Computed values

crystal, space group, method, remark, result
ordered RbAl0.25Ga0.75Si0.5Ge0.5, "Imm2, No. 44", r²SCAN, -, hole mass (harmonic mean over directions) 0.083 m_e; highest zone-centre vibration of the computed cell 436.0 cm⁻¹; energy of mixing from Rb2Ga2SiGe and Rb2Al2SiGe in the P-6m2 structure 3.397 meV/atom
scandium aluminum nitride (ScAl2N3), "I-4m2, No. 119", DFT-LDA, doubtful, hole mass (harmonic mean over directions) 1.758 m_e